First-principles data

cubic TbMgNiH4 (P2_13, No. 198) (compare: mixture) was studied in RPBE against the same mixture, where its energy in RPBE above the mixture of its competing phases equals 103 meV per atom.
Within RPBE against the same mixture, alpha-YC2 (compare: mixture) is found to have an energy in RPBE above the mixture of its competing phases of 65 meV per atom.
rhombohedral Rb3NaPb4O6 (R3, No. 146) (compare: mixture) was studied in RPBE against the same mixture, where its energy in RPBE above the mixture of its competing phases equals 25 meV per atom.
Within RPBE against the same mixture, cubic CaSn3 (Pm-3m, No. 221) (compare: mixture) is found to have an energy in RPBE above the mixture of its competing phases of -12 meV per atom.